DFT results

a single Cl-for-O substitution in amorphous-phase InGaZnO$_{4}$ (parent site O, CN = 4: Zn (1.91 Å), In (2.16, 2.16, 2.29 Å)) was studied in r2SCAN (remark: a learned potential made the glass; not checked against measurements; one site in one model; in a larger cell the conduction band may take its electrons), where its transition level below conduction band (+1/-1) equals -1.11 eV.
the gas-phase dissociative electron attachment e⁻ + LaCl2(NEtMe) → LaCl2 + NEtMe⁻ was studied in r²SCAN-D4//ωB97X-D3(BJ) (remark: not checked against measurements), where its thermochemical threshold energy at 0 K equals 3.04 eV.
Within PBE0-D3(BJ)//ωB97X-D3(BJ), the gas-phase dissociative ionization e⁻ + SiClBr2 → SiClBr + Br⁺ + 2 e⁻ (remark: not checked against measurements) is found to have a thermochemical threshold energy at 0 K of 14.10 eV.
the Al vacancy on Al/Ni-terminated D513 Ni2Al3(01-11) (most stable termination, unreconstructed) was studied in PBEsol (remark: the same calculation in r2SCAN missed its lab check on pure metals' adatoms; its lowest form is Ni vacancy plus Ni on Al's site; a lower form of the defect may exist; this ideal face wouldn't be stable in equilibrium), where its migration barrier (along [100]) equals 0.66 eV, its activation energy of diffusion, formation plus migration (along [100], stoichiometric crystal at 300 °C) equals 2.08 eV, its migration barrier counted from the lowest metastable state on its path (along [100]) equals 0.47 eV, its migration barrier (across [100]) equals 1.63 eV, its activation energy of diffusion, formation plus migration (across [100], stoichiometric crystal at 300 °C) equals 3.05 eV and its migration barrier counted from the lowest metastable state on its path (across [100]) equals 1.44 eV.
A Zn atom (bonded to 4 O; 2.54 Å from the defect) at interstitial H (charge +1; as a hydroxyl; nearest metals Zn at 2.4 Å, Zn at 2.4 Å, Zn at 2.5 Å, Zn at 2.9 Å and Zn at 2.9 Å) in amorphous In-Zn mixed oxide with a molar In-to-Zn ratio of 1:3 was studied in LAK on r²SCAN geometries (remark: such values missed their lab check; a learned potential made the glass), where its quadrupole coupling C_Q of ⁶⁷Zn equals 30.1 MHz.
Within RPBE ΔSCF on r²SCAN+rVV10 geometries, an O atom (in CO; bonded to C) of reacted COS (split into CO (on Ru) and S (on Al and Ru)) on clean (110)-oriented RuAl surface (1.00 nm⁻² coverage) (remark: not checked against measurements; other products may be lower) is found to have a core-level O 1s binding-energy shift (relative to O bonded to C in gaseous COS, after adding the adsorbate-free surface's work function) of -3.99 eV.
the dissociative attachment process e + InCl(AsH$_{3}$) → Cl⁻ + In(AsH$_{3}$) in the gas phase was studied in PBE0-D3(BJ)//ωB97X-D3(BJ) (remark: not checked against measurements), where its thermochemical threshold energy at 0 K equals 0.92 eV.
Within r²SCAN ΔSCF on r²SCAN+rVV10 geometries, a surface Al atom (bonded to 6 Ni and 4 Al, and to F of the adsorbate; 0.1 Å above the adsorbate-free surface's top heavy atom) beside intact adsorbed TiF4 on clean (110)-oriented NiAl surface (1.08 nm⁻² coverage) (remark: its lab check passed, but had no case like this) is found to have a core-level Al 2p3/2 binding-energy shift (relative to the substrate's own line) of 0.57 eV, an initial-state part of the Al 2p3/2 shift (relative to the substrate's own line) of 0.63 eV and a final-state (screening) part of the Al 2p3/2 shift (relative to the substrate's own line) of -0.06 eV.
Within r²SCAN+rVV10, the reaction OH(surface) + 1/2 Br2(g) → Br(surface) + 1/2 O2(g) + 1/2 H2(g) on hydroxylated (0001) face of hexagonal-phase La$_{2}$O$_{3}$ in a rearranged configuration with OH, after exchanging 0.8 OH per square nanometer for bromine (1.20 nm² supercell) (remark: not checked against measurements) is found to have a mean reaction energy (from zero up to this coverage) of 0.28 eV.
the reaction MoCp(CO)2(NO)* → MoCp(CO)2* + NO* on Mo(110) precovered with 11.4 H per nm² (supercell area of 1.75 nm²) was studied in optB88-vdW//rev-vdW-DF2 (remark: the same calculation in rev-vdW-DF2 missed its lab check on clean surfaces' barriers; an adsorbed state may be short-lived; only an estimate, as no saddle converged), where its activation barrier from the adsorbed reactant equals 0.63 eV.
Within ωB97M-V/SMD//B3LYP-D4, the second transition state in the aqueous cleavage of the Ge-O bond of Ge(OH)2F-OSiH3 (a cluster model of SiGe's oxide) by H3PO4 (3 further explicit waters, etchant at 1 mol/L, associative path; at this point: H transfer) is found to have a Ge-O Wiberg bond order (bond to the leaving group) of 0.46, an intrinsic atomic orbital charge on the central Ge of 1.79 e and an intrinsic atomic orbital charge on the leaving O of -0.88 e.
Within HISS, an interstitial Au atom (Au$_{\mathrm{i}}$) in corundum (Al$_{2}$O$_{3}$) (spin magnetic moments of 0 and 1 μB in charge states +1 and 0, respectively, metastable in charge state +1) (remark: one charge is never the lowest (negative U); such values missed their lab check) is found to have a relaxation energy (charge +1, from the geometry of charge 0) of 1.48 eV, a Huang Rhys factor (charge +1, from the geometry of charge 0) of 47, an effective phonon energy (charge +1, along the +1/0 configuration coordinate) of 25 meV, a relaxation energy (charge 0, from the geometry of charge +1) of 1.60 eV, a Huang Rhys factor (charge 0, from the geometry of charge +1) of 46 and an effective phonon energy (charge 0, along the +1/0 configuration coordinate) of 29 meV.